rev-vdW-DF2//r²SCAN+rVV10 gives the reaction PC4H11O3* → PC4H10O2* + HO* at a full inhibitor layer of butylphosphonic acid (bound by BuPO3H2 → PC4H10O3* + ½ H2; 5.4 per nm²) on W (110), bare (1.48 nm² supercell) (remark: r2SCAN+rVV10 missed its lab check on layers' densities and losses; other bonds change too; the initial surface has a lower form; the products may lie far above their lowest places) a ΔE_rxn to the adsorbed products of -0.10 eV. rev-vdW-DF2 gives MoF6(ads) → MoF5(ads) + F(ads) on Mo(110) at a F precoverage of 7.1 nm⁻² (surface cell area 1.12 nm²) (remark: this method puts whole depositions too far uphill; the layer rearranges into a higher form than its reference, and a lower one may exist; an adsorbed state may be short-lived; it may split as it lands) a ΔE_rxn (species adsorbed separately) of -1.63 eV. rev-vdW-DF2 predicts that the surface reaction RhCl(PF3)2(ads) + AlCl3(ads) → Rh(PF3)2(ads) + AlCl4(ads) on Al/Rh-terminated RhAl(110) (remark: this method puts whole depositions too far uphill) has a ΔE_rxn (species adsorbed separately) of -0.44 eV. r²SCAN+rVV10 gives the reaction O-H* + Ru(EtCp)2 → O-Ru(EtCp)* + EtCpH (Ru(EtCp)2 = bis(ethylcyclopentadienyl)ruthenium) at a full inhibitor layer of butanethiol (bound by BuSH + OH* → C4H9S* + H2O; 3.0 per nm²) on hydroxylated monoclinic ZrO2(-111) with 4.5 bridging OH nm⁻² (1.33 nm² supercell) (remark: not checked against measurements; other bonds change too) a reaction energy from the separated reactants to the adsorbed products of 0.42 eV and a reaction energy between isolated reactants and isolated products of 1.27 eV. optB88-vdW//rev-vdW-DF2 gives CH2CO* → CH2* + CO* on Rh(211) (remark: not checked against measurements) a ΔE_rxn (species adsorbed separately) of -0.75 eV. optB88-vdW//rev-vdW-DF2 gives HCHO* ⟶ HCO* + H* at the Si-terminated (011) facet of IrSi (lattice constants b < a < c) (remark: not checked against measurements) a ΔE_rxn (species adsorbed separately) of 0.21 eV. rev-vdW-DF2 gives the reaction Co(Me-amd)* → Co(CH3NC(CH3)NCH2)* + H* on Co/Si-terminated CoSi2(110) (Me-amd: N,N'-dimethylacetamidinate) (remark: this method puts whole depositions too far uphill) a ΔE_rxn (species adsorbed separately) of 0.05 eV. RPBE//rev-vdW-DF2 predicts that splitting of chemisorbed Nb(CH3)2 into adsorbed Nb(CH2)(CH3) and a hydrogen adatom on Si-terminated NbSi2(10-12) (remark: this method puts whole depositions too far uphill; a bond is so stretched that an adsorbate may be little more than its pieces) has a ΔE_rxn (species adsorbed separately) of -0.27 eV. optB88-vdW//r²SCAN+rVV10 predicts that the reaction Ta(NMe2)5 → Ta(NMe2)4* + NMe2* (Ta(NMe2)5 = pentakis(dimethylamido)tantalum) at a full inhibitor layer of acetylacetone (enol) (bound by Hacac → C5H7O2* + ½ H2; 2.7 per nm²) on Cu (111), bare (1.48 nm² supercell) (remark: not checked against measurements; a product has no bond to the surface, and might desorb; the inhibitors move aside, over an unknown barrier) has a reaction energy from the separated reactants to the adsorbed products of 0.84 eV. rev-vdW-DF2//r²SCAN+rVV10 predicts that the reaction AsH3(g) → AsH2* + H* (dissociative adsorption) at the two atoms of one dimer (bare Si and bare Si) on clean Si(001)-2×1 with a single Sn atom at the nearest non-bonded equivalent surface site (2.36 nm² surface cell) (remark: not checked against measurements) has a ΔE_rxn from the separated reactants to the product of -2.23 eV. rev-vdW-DF2 gives the reaction TiCl2* + H* → TiCl* + HCl* on Al-terminated Al3Ti(110) (remark: this method puts whole depositions too far uphill) a ΔE_rxn (species adsorbed separately) of 1.96 eV. RPBE//rev-vdW-DF2 gives Ta–Br bond cleavage in adsorbed TaBr, leaving Ta* and Br*, on Al3Ta(110) with Al termination (remark: this method puts whole depositions too far uphill) a ΔE_rxn (species adsorbed separately) of 0.83 eV. optB88-vdW//r²SCAN+rVV10 gives the reaction Hacac → acac* + H* (by O-H scission; Hacac = acetylacetone (enol)) on amorphous Al2O3 surface with an OH density of 7.2 nm⁻² (1.11 nm² supercell) (remark: not checked against measurements; one patch of a glass that a learned potential made; the slab has a lower form) a reaction energy to the adsorbed products relative to the separated reactants (annealed surface) of -1.23 eV. rev-vdW-DF2//r²SCAN+rVV10 gives the reaction [C6H6N]* + Ru(EtCp)2 → EtCp* + [C6H6N]Ru(EtCp) (Ru(EtCp)2 = bis(ethylcyclopentadienyl)ruthenium) at a full inhibitor layer of aniline (bound by aniline + OH* → C6H6N* + H2O; 3.6 per nm²), less one molecule per cell, on wurtzite CoO(0001) with 5.7 bridging OH per nm² (a model of native cobalt oxide) (1.40 nm² supercell) (remark: not checked against measurements; this method nearly closes the oxide's gap) a reaction energy between isolated reactants and isolated products of 2.88 eV. RPBE//rev-vdW-DF2 predicts that the loss of one Cl atom from adsorbed Hf(NH2)Cl2 to the Hf/N-terminated HfN(100) surface, leaving Hf(NH2)Cl* and Cl* (remark: this method puts whole depositions too far uphill; the program warned about an electronic state) has a ΔE_rxn (species adsorbed separately) of -0.21 eV. rev-vdW-DF2//r²SCAN+rVV10 predicts that the reaction H* + H* → H2(g) (recombinative desorption) with one atom from each of two neighbouring top atoms that aren't dimerised (SiH-H and GeH-H) on H-terminated Si(001)-(2×1) (2.36 nm² surface cell) (remark: not checked against measurements) has a reaction energy to the separated products of 0.01 eV, an energy of reaction to the adsorbed products (desorption not included) of -0.03 eV and a desorption energy of the gas-phase product of 0.04 eV. r²SCAN+rVV10//rev-vdW-DF2 predicts that the reaction Pt(CH3)2(cod)* → Pt(cyclo[CH2CH2CHCHCH2CHCHCH])(CH3)2* + H* on Si-terminated PtSi(011) (axes b < a < c) (cod: 1,5-cyclooctadiene) (remark: this method puts whole depositions too far uphill) has a ΔE_rxn (species adsorbed separately) of -0.51 eV. rev-vdW-DF2//r²SCAN+rVV10 predicts that the reaction O-H* + SiH2Cl2 → O-SiH2Cl* + HCl (first ligand exchange) on hexagonal wurtzite ZnO(0001) surface hydroxylated with 5.6 bridge-bonded OH per nm² (1.08 nm² surface cell) (remark: not checked against measurements; other bonds change too; the polar slab has an unscreened field) has an energy of the separated products relative to the separated reactants of -0.46 eV. optB88-vdW//rev-vdW-DF2 predicts that the loss of one H atom from adsorbed Ru(CH2CHCH2) to the Ru(0001) surface, leaving Ru(CH2CCH2)* and H* (remark: this method puts whole depositions too far uphill) has a ΔE_rxn (species adsorbed separately) of 0.08 eV. optB88-vdW//rev-vdW-DF2 predicts that the dissociation of adsorbed NH into adsorbed H and N on Si/Ti-terminated Ti5Si3(0001) (remark: not checked against measurements; the program warned about an electronic state) has a ΔE_rxn (species adsorbed separately) of -1.23 eV. ωB97M-V//r²SCAN+rVV10 predicts that the reaction aniline → NHPh* + H* (by N-H scission, opening one of the surface's Si-N bonds) on (0001) surface of β-Si3N4 bearing 6.0 Si-H bonds and 6.0 NH groups per square nanometer (1.50 nm² supercell) (remark: not checked against measurements) has a reaction energy from the separated reactants to the adsorbed products of 1.05 eV. r²SCAN+rVV10//rev-vdW-DF2 gives the reaction CHNH2* → NH2* + CH* on N/Ti-terminated TiN(100) (remark: not checked against measurements) a ΔE_rxn (species adsorbed separately) of 0.10 eV. ωB97M-V//r²SCAN+rVV10 gives the reaction Hf(NMe2)4 → HfC8H24N4(H)* (in which the surface's O-H bond parts, with what it took from the surface in brackets; Hf(NMe2)4 = tetrakis(dimethylamido)hafnium) at a full inhibitor layer of (diethylamino)trimethylsilane (bound by SiMe3(NEt2) + H* → SiC3H9* + C4H11N; 2.5 per nm²) on amorphous HfO2 surface with an OH density of 6.7 nm⁻² (1.19 nm² supercell) (remark: not checked against measurements; a product has no bond to the surface, and might desorb; one patch of a glass that a learned potential made) a reaction energy from the separated reactants to the adsorbed products of -0.88 eV. ωB97M-V//r²SCAN+rVV10 predicts that the reaction O-H* + SiMe3(NMe2) → O-SiMe3* + HNMe2 (SiMe3(NMe2) = (dimethylamino)trimethylsilane) on amorphous Si2N2O with surface coverages of 1.7 nm⁻² for NH2, 3.4 nm⁻² for OH and 3.4 nm⁻² for NH (1.18 nm² supercell) (remark: not checked against measurements; its edge-sharing tetrahedra may be unusually reactive; one patch of a glass that a learned potential made; the slab has a lower form) has a reaction energy from the separated reactants to the adsorbed products of -1.35 eV, a reaction energy between isolated reactants and isolated products of -0.98 eV and an E_des of the gaseous product of 0.38 eV. HSE06-D3(BJ)//r²SCAN+rVV10 gives the reaction H* + H* → H2(g) (recombinative desorption) at the two atoms of one dimer (Si-H and Ge-H) on H-terminated Si(001)-(2×1) (2.36 nm² surface cell) (remark: not checked against measurements; other bonds change too; the surface rearranged as it relaxed) a reaction energy to the separated products of 1.83 eV, an energy of reaction to the adsorbed products (desorption not included) of 1.74 eV and a desorption energy of the gas-phase product of 0.09 eV. optB88-vdW//r²SCAN+rVV10 predicts that the reaction [C4H10O3P]* + Mo(CO)6 → [C4H10O3P]Mo(CO)5* + CO at a full inhibitor layer of butylphosphonic acid (bound by BuPO3H2 + OH* → PC4H10O3* + H2O; 3.4 per nm²), less one molecule per cell, on amorphous SiO2 surface with an OH density of 4.1 nm⁻² (1.45 nm² supercell) (remark: not checked against measurements; one patch of a glass that a learned potential made; the separated products may be too high; the slab has a lower form) has a reaction energy between isolated reactants and isolated products of -0.18 eV. ωB97M-V//r²SCAN+rVV10 predicts that the reaction CH3* → CH2* + H* (decomposition of an adsorbed fragment; the group's H moves to a surface Si atom that is two bonds from its site) at two neighbouring atoms of a step's edge (Si-CH3 and bare Si) on otherwise H-covered 4H-SiC(000-1) with bilayer steps (2.62 nm² cell) (remark: not checked against measurements) has an energy change of the reaction of 0.40 eV. r²SCAN+rVV10 gives the reaction O-H* + MoO2Cl2 → O-MoO2Cl* + HCl at a full inhibitor layer of (dimethylamino)trimethylsilane (bound by SiMe3(NMe2) + H* → SiC3H9* + C2H7N; 2.7 per nm²) on amorphous WO3 with 4.1 OH/nm² (model of the native oxide on W) (1.46 nm² supercell) (remark: not checked against measurements; one patch of a glass that a learned potential made) a reaction energy between isolated reactants and isolated products of 1.52 eV. RPBE//r²SCAN+rVV10 gives the reaction Sc (adatom) + Ga (top layer) → Sc (top layer) + Ga (adatom) (an adatom's exchange into the top layer) on GaN(10-10) clean surface (1.32 nm² surface cell) (remark: not checked against measurements) an energy change of the reaction of -1.61 eV and a reaction energy to the product at the most stable site found of -1.68 eV. RPBE//rev-vdW-DF2 gives the reaction Al(CH3CH(CH2)CH3)3* → Al(CH3CH(CH2)CH3)2* + CH3CH(CH2)CH3* on Al-terminated θ-CuAl2(001) (remark: this method puts whole depositions too far uphill) a ΔE_rxn (species adsorbed separately) of -0.52 eV. rev-vdW-DF2 gives the reaction Ti(N(CH3)2)(Cp)* → Ti(Cp)* + N(CH3)2* on Si-terminated C49-TiSi2(021) (axes a < c < b) (remark: this method puts whole depositions too far uphill) a ΔE_rxn (species adsorbed separately) of -0.87 eV. optB88-vdW//rev-vdW-DF2 gives the reaction CHCHCCHC* → CHCCHC* + CH* on Ni(111) (remark: not checked against measurements) a ΔE_rxn (species adsorbed separately) of 0.24 eV.